DFT results

Crystal & Symmetry & System & Theory & Remark & Quadrupole coupling eQVzz/h of ²⁷Al [MHz] & Net spin on the atom (in its Voronoi cell) [electrons] \\
\hline
corundum (alumina) & - & V$_{\mathrm{Al}}$ center, charge +1, spin 1, about C1 symmetry, nucleus: Al with 6 O at 1.81 to 2.00 Å, 1.93 Å from the atom with the most spin & DD-PBE0 on HSE06 geometries & the state is in doubt & 4.37 & -0.007 \\
wurtzite AlN & P63mc & interstitial N, charge +1, spin 1, about Cs symmetry, nucleus: Al with 4 N at 1.84 to 1.89 Å, 1.89 Å from the atom with the most spin, mean of 2 alike & PBEsol on HSE06 geometries & - & 12.5 & 0.031 \\